DFT results

According to HSE06@PBE, a two-dimensional crystal of SnS2 (-2.4% biaxial strain in its plane) has a calculated band gap of 2.37 eV.
At the r2SCAN level, Mn3Ge (space group Pm-3m) shows a density of states within about 0.2 eV of the Fermi level of 0.617 states/eV per atom, a mean Fermi velocity of 2.666 10⁵ m/s, a spin polarisation near the Fermi level of -36.55 % and a largest spin moment on one atom of 3.083 μB. Measurements on Mn3Ge (hexagonal, P63/mmc) find an ordered moment of 2 μB (for Mn, neutron diffraction).
According to HSE06+D3, SiSe2 (space group Ibam, no. 72) (at 4 GPa) has a calculated smallest direct gap of 2.706 eV and a median energy of the optical transitions of 7.091 eV.
According to PBEsol, N-Nb2O5 (space group C2/m, no. 12) (-1.2% biaxial strain in the (001) plane) has an energy relative to the unstrained cell of 5.095 meV/atom and a mean in-plane stress, positive in tension of -4.819 GPa.
According to r2SCAN+rVV10, Sn2NbS6 (space group C2/m, no. 12) (remark: doubtful: it includes the strain energy of another functional's geometry) has an energy of formation of -0.75 eV per atom.
According to r2SCAN, Sb6TeO12 (space group R-3) has a shear modulus (Hill average) of 11.11 GPa, a Young's modulus (Hill average) of 28.50 GPa, an elastic constant C11 of 29.08 GPa, an elastic constant C12 of 11.74 GPa and an elastic constant C13 of 9.39 GPa.
At the PBEsol level, PdP2 (space group Pa-3, no. 205) (on the lattice of NiP2) shows a bulk modulus of 332 GPa.
At the SevenNet-l3i5 (machine-learned potential) level, Au2SrGeTe4 (space group I222, no. 23) (remark: doubtful: it relaxed to a cell whose proportions differ from the given one's by over 8%) shows a volume of 32.6 Å³ per atom.
According to GFN1-xTB (tight binding), CoNb6 (space group I4/mmm) (+1.5% uniaxial strain along [001]) has a volume of 17.3 Å³ per atom.
According to PBEsol, Ni3PdCo (space group Imm2, no. 44) (+2.4% uniaxial strain along [001]) has a volume of 11.4 Å³ per atom.
At the r2SCAN level, InHg2NaS4 (space group Cm, no. 8) shows an onset of strong absorption (10 per μm) of 2.232 eV, a reflectance at 589 nm of 21.39 %, a refractive index at 589 nm of 2.648, an extinction coefficient at 589 nm of 0.409, a refractive index at 193 nm of 2.263 and an extinction coefficient at 193 nm of 1.223.
At the WC level, SnLu2O (space group P4/nmm, no. 129) shows a density of states within about 0.2 eV of the Fermi level of 0.172 states/eV per atom.